Crystal, Symmetry, System, Method, Remark, Shortest distance from Ge to its first shell of neighbours [Å], Longest distance from Ge to its first shell of neighbours [Å]
GeSi2O6, C222, at 4 GPa, PBE, doubtful, 1.733, 1.733